[HSE03] Co3Cr (space group I4/mmm), (100) surface, 3.5 Å thick layer: total magnetic moment per atom = 2.54 μ_B/atom